Compound  Space group  System  Method  Remark  E_form [eV]
MgHgZn4S6  P3m1  neutral Hg-on-Zn antisite defect (site 1 of 4), vs. pure elements, 36 atoms/cell  SCAN+rVV10  doubtful: it includes the strain energy of another functional's geometry  1.49
ScHfCo2  P4/mmm  neutral Hf vacancy, 32-atom cell, from the pure elements  DFT (r2SCAN)  -  4.45